At the PET-MAD-S 1.6 (machine-learned potential) level, NbW3Ge2Si6 (Cm) shows a lowest Γ-point phonon frequency excluding acoustic modes (imaginary reported as negative) of 111.1 1/cm.

According to vdW-DF-cx, TaSnPt2Te8 (P2/m) (+0.75% biaxial strain in the (001) plane) has a density of states within about 0.4 eV of the Fermi energy of 0.561 states/eV per atom.